With DFT (LDA), we obtain for Sn5C3Ge2 [R3m] an enthalpy of formation of 0.7 eV atom⁻¹.